DFT results

Within r2SCAN with HSE06 band edges, hydrogen in an interstitial position (H<sub>i</sub>) in GeTe<sub>2</sub>O<sub>6</sub> (space group P2<sub>1</sub>/c) is found to have a zero-phonon line for hole capture in charge state 0 of 3.61 eV, a relaxation energy E<sub>rel</sub> (hole capture, initial charge 0) of 1.82 eV, a vertical emission energy for radiative hole capture by the 0 state of 1.78 eV and an emission FWHM at 300 K for hole capture in charge state 0 of 0.79 eV.
N on O's site in TbBi2O4Br (space group P4/mmm) was studied in r2SCAN with HSE06 band edges, where its zero-phonon line for hole capture in charge state -1 equals 1.26 eV, its relaxation energy E<sub>rel</sub> (hole capture, initial charge -1) equals 0.87 eV, its average phonon energy for hole capture in charge state -1 equals 25 meV, its lower bound on the Huang–Rhys factor S for hole capture in charge state -1 equals 35.3 and its classical activation energy for non-radiative capture of a hole by the defect with charge -1 equals 0.04 eV.